First-principles data

compound; symmetry; theory; calculated energy gap [eV]
Cr2ZnN; P63/mmc; r²SCAN; 0.00